Computed values

When SiH₃CH₃ adsorbed on the Co/Si-terminated (100) surface of CoSi at an acetylacetonate precoverage of 2.6 nm⁻² (1.56 nm² cell, acac: acetylacetonate) is calculated with RPBE//rev-vdW-DF2 (remark: the same calculation in rev-vdW-DF2 missed its lab check on clean surfaces; it may split as it lands; the clean surface's cell may differ in width; it binds differently on the clean surface), the change in adsorption energy from the clean surface (positive if weaker) is 0.66 eV.
When HCOOH adsorbed on Ru(0001) precovered with 1.3 dmpd per nm² (1.59 nm² cell, dmpd: 2,4-dimethylpentadienyl) is calculated with r2SCAN+rVV10//rev-vdW-DF2 (remark: the same calculation in rev-vdW-DF2 missed its lab check on clean surfaces; the clean surface's cell may differ in width), the change in adsorption energy from the clean surface (positive if weaker) is 0.12 eV.
We ran optB88-vdW//rev-vdW-DF2 on SiH2I adsorbed on Ni/Si-terminated NiSi(111) precovered with 1.9 (EtCp) per nm² (1.54 nm² cell) (remark: the same calculation in rev-vdW-DF2 missed its lab check on clean surfaces; the clean surface's cell may differ in width) and found that its change in adsorption energy from the clean surface (positive if weaker) is -0.09 eV.
We ran RPBE//rev-vdW-DF2 on Si3H8 adsorbed on Si-terminated Mo3Si(110) precovered with 3.7 PF3 per nm² (1.35 nm² cell) (remark: the same calculation in rev-vdW-DF2 missed its lab check on clean surfaces; the layer rearranges into a higher form than its reference, and a lower one may exist; it may split as it lands) and found that its change in adsorption energy from the clean surface (positive if weaker) is 1.50 eV.
We ran optB88-vdW//rev-vdW-DF2 on OH/Ir(111) with 1.9 acac nm⁻² preadsorbed (1.61 nm² cell, acac: acetylacetonate) (remark: the same calculation in rev-vdW-DF2 missed its lab check on clean surfaces; the clean surface's cell may differ in width) and found that its change in adsorption energy from the clean surface (positive if weaker) is -0.22 eV.
When MoO₂(acac)2 on Mo(321) with 16.2 B/nm² preadsorbed (1.67 nm² cell, acac: acetylacetonate) is calculated with r2SCAN+rVV10//rev-vdW-DF2 (remark: the same calculation in rev-vdW-DF2 missed its lab check on clean surfaces; an adsorbed state may be short-lived; the clean surface was searched harder than the layer; it binds differently on the clean surface), the change in adsorption energy from the clean surface (positive if weaker) is 3.16 eV.
We ran rev-vdW-DF2 on Rh(hfac)(CO)2 adsorbed on Rh(211) precovered with 5.6 O per nm² (1.78 nm² cell, hfac: hexafluoroacetylacetonate) (remark: this method missed its lab check on clean surfaces; it binds differently on the clean surface) and found that its change in adsorption energy from the clean surface (positive if weaker) is 1.76 eV.
We ran RPBE//rev-vdW-DF2 on Co(iPr-dad)2 adsorbed on Si-terminated CoSi2(111) precovered with 16.1 Si per nm² (1.49 nm² cell, iPr-dad: 1,4-diisopropyl-1,4-diazabutadiene) (remark: the same calculation in rev-vdW-DF2 missed its lab check on clean surfaces; it binds differently on the clean surface) and found that its change in adsorption energy from the clean surface (positive if weaker) is 0.00 eV.
We ran optB88-vdW//rev-vdW-DF2 on SiH₂I₂ adsorbed on the Cl-precovered Si-terminated C54-TiSi₂(111) surface (10.3 Cl/nm²) (1.36 nm² cell) (remark: the same calculation in rev-vdW-DF2 missed its lab check on clean surfaces; the surface itself rearranges; the layer rearranges into a lower form than its reference; a pose with a barely broken bond is lower; an adsorbed state may be short-lived; it may split as it lands; the layer has a lower arrangement that the search missed; may include a further rebuilding of the surface; it binds differently on the clean surface) and found that its change in adsorption energy from the clean surface (positive if weaker) is -0.10 eV.
When Sc(Me-amd)Cp2 adsorbed on Al/Sc-terminated Al3Sc(111) precovered with 3.4 C2H5 per nm² (2.03 nm² cell, Me-amd: N,N'-dimethylacetamidinate) is calculated with r2SCAN+rVV10//rev-vdW-DF2 (remark: the same calculation in rev-vdW-DF2 missed its lab check on clean surfaces; it binds differently on the clean surface), the change in adsorption energy from the clean surface (positive if weaker) is 0.45 eV.
We ran optB88-vdW//rev-vdW-DF2 on Cu(acac)2 adsorbed on Al-terminated θ-CuAl2(001) precovered with 15.9 Al per nm² (1.83 nm² cell, acac: acetylacetonate) (remark: the same calculation in rev-vdW-DF2 missed its lab check on clean surfaces; a bond is so stretched that an adsorbate may be little more than its pieces; an adsorbed state may be short-lived; it may split as it lands; the surface itself rearranges; the clean surface was searched harder than the layer) and found that its change in adsorption energy from the clean surface (positive if weaker) is 0.43 eV.
We ran r2SCAN+rVV10//rev-vdW-DF2 on TaBr₅ adsorbed on the Si-terminated TaSi₂(101̄2) surface pre-covered by 7.9 Cl nm⁻² (1.53 nm² cell) (remark: the same calculation in rev-vdW-DF2 missed its lab check on clean surfaces; the surface itself rearranges; the layer rearranges into a lower form than its reference; an adsorbed state may be short-lived; may include a further rebuilding of the surface; the clean surface was searched harder than the layer; it binds differently on the clean surface) and found that its change in adsorption energy from the clean surface (positive if weaker) is 1.70 eV.